Formula; Space group; System; Method; Specific surface energy [J/m²]
Ge3STe2; Cm, No. 8; (010) slab, 4.0 Å thick; SevenNet-0 (machine-learned potential); 0.2
ferroelectric lithium tantalate; R3c, No. 161; (11-20) slab, 7.7 Å thick; r2SCAN+D3(BJ); 1.8